r2SCAN+rVV10 gives the reaction Si-H + HBr → Si-Br + H2 of one molecule with one Si-H bond in a-SiCN:H with 39 at.% H (modeled as Si$_{36}$N$_{22}$C$_{28}$H$_{54}$) (at one 1.49 Å bond picked as typical, with the attacked Si bonded to 2 H and 2 C, and the leaving H to 1 Si, with the molecule beside it, before it reacts) (remark: the glass is a bond-switching model) a r(Si_attacked–H_leaving) of 1.51 Å, a distance between the attacked Si and the Br of the molecule of 4.13 Å, a distance d(Br–H) between the molecule's Br and the H being transferred of 1.44 Å and a distance d between the departing hydrogen and the hydrogen being transferred of 1.70 Å.
r2SCAN+rVV10 gives the reaction Si-H + HBr → Si-Br + H2 of one molecule with one Si-H bond in hydrogenated amorphous silicon nitride (SiN:H) with 20% H (modelled as Si44N62H26) (at one 1.48 Å bond picked as typical, with the attacked Si bonded to 1 H and 3 N, and the leaving H to 1 Si, with the molecule beside it, before it reacts) (remark: the glass is a bond-switching model) a r(Si_attacked–H_leaving) of 1.48 Å, a distance between the attacked Si and the Br of the molecule of 4.22 Å, a distance d(Br–H) between the molecule's Br and the H being transferred of 1.44 Å and a distance d between the departing hydrogen and the hydrogen being transferred of 2.23 Å.